(100) ordered Mg₀.₅Hg₀.₅Te surface [Pmn2₁], 11.5 Å thin film | HSE06 hybrid DFT | specific surface energy 0.24 J m-2
(010) wurtzite-derived BeSiN₂ surface, 5.7 Å thin film | HSE06 hybrid DFT | specific surface energy 2.45 J m-2
(101) Ti₅ZnSb₂ surface [I4/mcm], 9.2 Å thin film | r2SCAN+SOC (remark: doubtful: it includes the strain energy of another functional's geometry) | specific surface energy 1.62 J m-2
(010) SmOF surface [Pnma], 3.7 Å thin film | PET-OMat-S (machine-learned potential) | specific surface energy 0.73 J m-2
FeCo2 [C2/m], (110) surface, 13.6 Å film | HSE06 hybrid DFT (remark: doubtful: it includes the strain energy of another functional's geometry) | specific surface energy 2.54 J m-2
In2AlF6 [C2/m], (010) surface, 3.6 Å film | r2SCAN+D4 | specific surface energy 0.39 J m-2
(0001) ScIr₂Ga₄ surface [R-3m], 20.7 Å thin film | DFT (PBEsol) | specific surface energy 1.48 J m-2
(10-10) LaScNi₂Ga₂ surface [P-3m1], 7.4 Å thin film | SOGGA (remark: doubtful: it includes the strain energy of another functional's geometry) | specific surface energy 1.33 J m-2
(010) Cu₇Zn₂Ga₂ surface [Imm2], 16.2 Å thin film | HSE06 hybrid DFT (remark: doubtful: it includes the strain energy of another functional's geometry) | specific surface energy 1.19 J m-2
Zr2AlSi2 [Immm], (100) surface, 5.8 Å film | BEEF-vdW (remark: doubtful: it includes the strain energy of another functional's geometry) | specific surface energy 1.93 J m-2
Ta2N [P-31m], (10-11) surface, 6.7 Å film | r2SCAN meta-GGA | specific surface energy 3.05 J m-2
Co2PdNi2 [I4/mmm], (110) surface, 3.6 Å film | MACE-MPA-0 (machine-learned potential) | specific surface energy 1.95 J m-2
(11-20) CsMoTeO₆ surface [P312], 10.7 Å thin film | PET-OMat-S (machine-learned potential) | specific surface energy -0.01 J m-2
(110) HfTiAuCu surface [P4mm], 6.9 Å thin film | HSE06 hybrid DFT (remark: doubtful: it includes the strain energy of another functional's geometry) | specific surface energy 1.82 J m-2
(001) Mg₄CuGa surface [C2/c], 7.2 Å thin film | SevenNet-0 (machine-learned potential) | specific surface energy 0.78 J m-2
(10-11) Ag₇In₆ surface [R-3m], 14.4 Å thin film | MACE-MPA-0 (machine-learned potential) | specific surface energy 0.50 J m-2
Zn2SiO4 [I-42m], (100) surface, 4.7 Å film | DFT-LDA (remark: doubtful: it includes the strain energy of another functional's geometry) | specific surface energy 1.04 J m-2
(10-10) Hf₂ZnC surface [P6₃/mmc], 8.4 Å thin film | DFT (PBEsol) | specific surface energy 2.16 J m-2
(100) ordered W₀.₇₅Mo₀.₂₅C surface [Imm2], 7.2 Å thin film | r2SCAN+SOC (remark: doubtful: it includes the strain energy of another functional's geometry) | specific surface energy 3.89 J m-2
(100) Cd₃Zn₂S₃Se₂ surface [Imm2], 4.0 Å thin film | HISS (remark: doubtful: it includes the strain energy of another functional's geometry) | specific surface energy 0.33 J m-2
LaScSe2 [R-3m], (11-20) surface, 4.0 Å film | HSE06 hybrid DFT (remark: doubtful: it includes the strain energy of another functional's geometry) | specific surface energy 0.80 J m-2
(110) CdGeN₂ surface [I-42d], 8.6 Å thin film | DFT (PBEsol) | specific surface energy 1.60 J m-2
Sn2MnTe4 [C2/m], (110) surface, 11.7 Å film | TM (remark: doubtful: it includes the strain energy of another functional's geometry) | specific surface energy 0.43 J m-2
(101) W₃RuIr₂ surface [P4/mmm], 8.0 Å thin film | r2SCAN meta-GGA | specific surface energy 3.38 J m-2
(10-10) Ca₂PdAl₃ surface [P6₃/mmc], 9.7 Å thin film | vdW-DF3-opt2 (remark: doubtful: it includes the strain energy of another functional's geometry) | specific surface energy 1.00 J m-2
Ni3CuAl2 [P4/mmm], (110) surface, 4.1 Å film | DFT (PBEsol) | specific surface energy 1.85 J m-2
Al2V2O7 [C2/c], (001) surface, 4.8 Å film | r2SCAN+D3(BJ)-ATM | specific surface energy 1.61 J m-2
(11-20) Lu₂O₂Se surface [P6₃/mmc], 7.4 Å thin film | r2SCAN meta-GGA | specific surface energy 1.14 J m-2
RhNi3 [Pm-3m], (111) surface, 4.1 Å film | PBEsol+SOC | specific surface energy 2.16 J m-2
Sc3SbSe2 [C2/c], (010) surface, 17.6 Å film | r2SCAN+SOC (remark: doubtful: it includes the strain energy of another functional's geometry) | specific surface energy 0.88 J m-2
(11-20) Mn₃N surface [P-6m2], 3.8 Å thin film | PET-OMat-S (machine-learned potential) | specific surface energy 2.81 J m-2
(10-10) rhombohedral NaN₃ surface, 6.3 Å thin film | DFT-LDA (remark: doubtful: it includes the strain energy of another functional's geometry) | specific surface energy 0.40 J m-2